[r²SCAN] CaGa₄NiRh₂ (R3̄m, rhombohedral): plasma frequency = 4.42 eV, rms Fermi velocity = 5.17 ×10⁵ m/s, resistivity times mean free path = 15.7 ×10⁻¹⁶ Ω m², lowest plasma frequency = 1.97 eV, highest plasma frequency = 5.23 eV, resistivity times mean free path along best axis = 12.0 ×10⁻¹⁶ Ω m²